Calculated properties

When the reaction Mg-O + H2 → Mg-H + H-O of one molecule with one Mg-O bond in MgSiO3 glass (at the TS of a representative 2.03 Å Mg–O bond, attacked Mg with 5 O neighbours, leaving O with 1 Si and 2 Mg at 121°, 124° to the bond) is calculated with r2SCAN+rVV10 (remark: a learned potential made the glass; other bonds change too), the imaginary vibrational frequency with the remaining glass atoms frozen is 445 1/cm, the Mg–O distance (attacked atom to leaving atom) is 2.97 Å, the internuclear distance r between the target magnesium and the molecule's hydrogen atom that attacks it is 1.88 Å, the H···H distance (attacking atom of the molecule to transferred atom) is 1.65 Å and the interatomic distance between the departing O and the migrating H is 0.99 Å.

When the reaction Si-O + H2S → Si-SH + H-O of one molecule with one Si-O bond in organosilicate glass (SiCOH) with 25% of the bridging O atoms replaced by CH2 (Si32C16O48H32 supercell) (TS structure for a 1.62 Å scissile bond chosen as representative, where the attacked silicon has 4 O ligands and the leaving oxygen binds 2 Si at 136° to the bond) is calculated with r2SCAN+rVV10 (remark: the glass is a bond-switching model; leaves out any barrier to the bond's final parting), the imaginary vibrational frequency with the remaining glass atoms frozen is 308 1/cm, the Si–O distance (attacked atom to leaving atom) is 1.81 Å, the Si–S_mol distance at the attacked Si is 2.65 Å, the S(molecule)–H(transferred) distance is 2.07 Å and the interatomic distance between the departing O and the migrating H is 1.00 Å.

When the reaction B-O + HCl → B-Cl + H-O of one molecule with one B-O bond in borosilicate glass with a 4:15 molar ratio of boron to silicon (model composition Si30B8O72) (one low-TS site: 1.36 Å B–O bond, target B with 3 O nearest neighbours, departing O with 1 B and 1 Si nearest neighbours at an angle of 138° to the bond, at the saddle point) is calculated with r2SCAN+rVV10 (remark: the glass is a bond-switching model; the attacked bond doesn't fully break), the imaginary vibrational frequency with the remaining glass atoms frozen is 616 1/cm, the B–O distance (attacked atom to leaving atom) is 1.50 Å, the B–Cl_mol distance at the attacked B is 2.33 Å, the Cl(molecule)–H(transferred) distance is 1.68 Å and the interatomic distance between the departing O and the migrating H is 1.12 Å.

We ran r2SCAN+rVV10 on the reaction Zn-O + NH3 → Zn-NH2 + H-O of one molecule with one Zn-O bond in ZnSnO3 glass (at one 1.96 Å bond picked for a low product, with the attacked Zn bonded to 4 O, and the leaving O to 3 Zn and 1 Sn at angles of 98°, 109° and 148° to the bond, at the transition state) (remark: a learned potential made the glass; other bonds change too; the attacked bond doesn't fully break) and found that its imaginary vibrational frequency with the remaining glass atoms frozen is 201 1/cm, its Zn–O distance (attacked atom to leaving atom) is 2.45 Å, its Zn–N_mol distance at the attacked Zn is 1.99 Å, its N(molecule)–H(transferred) distance is 1.14 Å and its interatomic distance between the departing O and the migrating H is 1.39 Å.

We ran r2SCAN+rVV10 on the reaction Si-O + HBr → Si-Br + H-O of one molecule with one Si-O bond in Si30C10O55H30 model of organosilicate glass (SiCOH) with a methyl-to-silicon ratio of 1:3 (at the TS for a typical Si–O bond with length 1.63 Å and Si–O–Si angle 144°, attacked Si having 3 O and 1 C neighbors, leaving O having 2 Si) (remark: the glass is a bond-switching model; the attacked bond doesn't fully break; a higher saddle may lie on the way) and found that its imaginary vibrational frequency with the remaining glass atoms frozen is 64 1/cm, its Si–O distance (attacked atom to leaving atom) is 1.83 Å, its Si–Br_mol distance at the attacked Si is 2.74 Å, its Br(molecule)–H(transferred) distance is 2.59 Å and its interatomic distance between the departing O and the migrating H is 0.99 Å.

When the reaction Si-H + HCl → Si-Cl + H2 of one molecule with one Si-H bond in Si46N32C26H28 model of a-SiCN:H at 21 at% H (at one 1.5 Å bond picked as typical, with the attacked Si bonded to H at 1.50, C at 1.82, C at 1.84 and C at 1.88 Å, and the leaving H to 1 Si, at the transition state) is calculated with r2SCAN+rVV10 (remark: the glass is a bond-switching model; other bonds change too), the imaginary vibrational frequency with the remaining glass atoms frozen is 413 1/cm, the Si–H distance (attacked atom to leaving atom) is 1.87 Å, the Si–Cl_mol distance at the attacked Si is 3.19 Å, the Cl(molecule)–H(transferred) distance is 1.85 Å and the r(H···H) between the transferring and leaving atoms is 0.83 Å.

When the reaction W-O + H2S → W-SH + H-O of one molecule with one W-O bond in WO3 glass (TS structure for a 1.81 Å scissile bond chosen as representative, where the attacked tungsten has 4 O ligands and the leaving oxygen binds 2 W at 124° to the bond) is calculated with r2SCAN+rVV10 (remark: a learned potential made the glass; its cells are open ones, with large voids; the attacked bond doesn't fully break), the imaginary vibrational frequency with the remaining glass atoms frozen is 826 1/cm, the W–O distance (attacked atom to leaving atom) is 1.99 Å, the W–S_mol distance at the attacked W is 2.59 Å, the S(molecule)–H(transferred) distance is 1.64 Å and the interatomic distance between the departing O and the migrating H is 1.19 Å.

When the reaction Si-H + HCl → Si-Cl + H2 of one molecule with one Si-H bond in hydrogenated a-Si containing 10 atomic percent hydrogen (represented by H12Si108) (at one 1.5 Å bond picked for a low product, with the attacked Si bonded to 1 H and 3 Si, and the leaving H to 1 Si, at the transition state) is calculated with r2SCAN+rVV10 (remark: a learned potential made the glass), the imaginary vibrational frequency with the remaining glass atoms frozen is 600 1/cm, the Si–H distance (attacked atom to leaving atom) is 1.77 Å, the Si–Cl_mol distance at the attacked Si is 2.94 Å, the Cl(molecule)–H(transferred) distance is 1.75 Å and the r(H···H) between the transferring and leaving atoms is 0.87 Å.